Computed values

| compound | system | theory | remark | desorption energy of the etch product [eV] |
|---|---|---|---|---|
| fluorinated rutile SnO2(110) (9.3 F/nm²) | reaction Sn(SCH3)* + 3 F* → Sn vacancy + SnF3(SCH3)(g) at a top Sn atom (originally bonded to 5 O and 1 F), 1.29 nm² slab cell | rev-vdW-DF2//r²SCAN+rVV10 | not checked against measurements; a structure isn't fully relaxed; its electronic state is in doubt; sensitive to the slab's thickness | 4.61 |
| ZnF2(110) surface | reaction Zn(N2H4)2* + 2 F* → Zn vacancy + ZnF2(N2H4)2(g) at a top Zn atom (originally bonded to 5 F), 1.65 nm² slab cell | HSE06-D3(BJ)//r²SCAN+rVV10 | not checked against measurements; a state may be metastable | 4.31 |
| CuCl(110) | reaction Cu(NH3)* + Cl* → Cu vacancy + CuCl(NH3)(g) at a top Cu atom (originally bonded to 3 Cl), 1.60 nm² cell | HSE06-D3(BJ)//r²SCAN+rVV10 | not checked against measurements; the whole slab distorted, so it may not be the real surface | 1.92 |
| YF3(010) surface | reaction Y(HCOO)3* → Y vacancy + Y(HCOO)3(g) at a top Y atom (originally bonded to 8 F), 1.66 nm² slab cell | RPBE//r²SCAN+rVV10 | not checked against measurements; a state may be metastable | 2.21 |
| fluorinated α-Al2O3(0001) with 10.2×10¹⁴ F/cm² | reaction Al(CH3CN)* + 3 F* → Al vacancy + AlF3(CH3CN)(g) at a top Al atom (originally bonded to 3 F and 3 O), restructured surface, 1.37 nm² supercell | RPBE//r²SCAN+rVV10 | not checked against measurements; the surface has many rebuilt forms, and lower ones may exist | 2.98 |
| (01-12) surface of α-AlF3 at its hexacoordinate site | reaction Al(TMEDA)* + 3 F* → Al vacancy + AlF3(TMEDA)(g) (TMEDA = tetramethylethylenediamine) at a top Al atom (originally bonded to 6 F), 1.92 nm² slab cell | r²SCAN+rVV10 | not checked against measurements | 6.47 |
| GaF3(01-12) at its sixfold site | reaction GaBr* + 2 F* → Ga vacancy + GaF2Br(g) at a top Ga atom (originally bonded to 6 F), 2.01 nm² cell | r²SCAN+rVV10 | not checked against measurements | 4.42 |
| fluorinated anatase TiO2 (101) slab with 10.3 F atoms per square nanometre | reaction Ti(Me2amd)3* + F* → Ti vacancy + TiF(Me2amd)3(g) (Me2amd = N,N'-dimethylacetamidinate) at a top Ti atom (originally bonded to 4 O and 2 F), 1.16 nm² slab cell | RPBE//r²SCAN+rVV10 | not checked against measurements; a state may be metastable; crowded by its periodic images | -0.64 |
| (100) surface of β-ZrF4 with one ZrF4 unit added | reaction Zr(N2H4)* + 4 F* → ZrF4(N2H4)(g) at the added Zr atom (originally bonded to 6 F), 1.54 nm² slab cell | RPBE//r²SCAN+rVV10 | not checked against measurements | 0.13 |